Computed values

Zr2Ti3N5 in C2/m, -1.5% biaxial strain in the (001) plane by DFT-PBE -> longest distance from Ti to its first shell of neighbours 2.221 Å, strain normal to the (001) plane 0.938 %